## InSc3Y2N6 (space group C2/m, No. 12)
vdW-DF-C09 results
electron effective mass: 0.32 m_0

## Nb2TaCN2 (space group P-6m2, No. 187), neutral V_Nb, +1.5% biaxial strain in the (0001) plane of the ordered structure, 24-atom supercell, referenced to the pure elements
optB88-vdW results
remark: doubtful: it includes the strain energy of another functional's geometry
energy of formation: 3.91 eV

## Cu2LaGe2 (space group I4/mmm, No. 139), (100) slab, slab thickness = 4.2 Å
GGA-PBEsol results
surface energy per unit area: 1.41 J/m2

## PdPtCo2 (space group Pmmm, No. 47), (110) slab, slab thickness = 8.7 Å
GGA-PBE results
net magnetic moment μ: 1.15 μB/atom

## rock-salt CdS, Zn_Cd, 1-in-16 replacement
r²SCAN results
a-axis length: 5.453 Å
doped-site bond distance d_avg, averaged over the 6 nearest neighbours: 2.667 Å
change in cell volume per atom: -0.570 %

## NiTiZrSi3 (space group Amm2, No. 38), (010) slab, slab thickness = 7.4 Å
RPBE results
density of states N(E) averaged over approximately EF ± 0.2 eV: 0.698 states/eV per atom

## Bi2O2Se (space group I4/mmm, No. 139), (101) slab, slab thickness = 7.5 Å
DFT-LDA results
remark: doubtful: it includes the strain energy of another functional's geometry
surface energy per unit area: 0.57 J/m2

## hexagonal Na3Sb (space group P6_3/mmc, No. 194), (0001) slab, slab thickness = 4.7 Å
HSE results
IP: 3.07 eV
measured: Na3Sb (P63/mmc): ionisation energy = 3.1 eV (film, effective photoemission threshold of photocathode)